First-principles data

Sr<sub>3</sub>CaZn<sub>2</sub> (110) surface [P4mm], 8.1-Å-thick slab; PBEsol; work function φ 2.79 eV
Zr2NiP2 [P63/mmc], (11-20) surface, 7.5 Å film; PBEsol; work function φ 3.99 eV